We ran r2SCAN+rVV10 with HSE06 band edges on orthorhombic RuAs2(001) on hexagonal LiO(0001) and found that its Ev(RuAs2) - Ev(LiO) is 0.57 eV and its Ec(RuAs2) - Ec(LiO) is -2.79 eV.

We ran r2SCAN+rVV10 with HSE06 band edges on cubic LiCl(100) on orthorhombic ScAlN2(010) [wurtzite (10-10)] and found that its Ev(LiCl) - Ev(ScAlN2) is -3.02 eV and its Ec(LiCl) - Ec(ScAlN2) is 0.66 eV.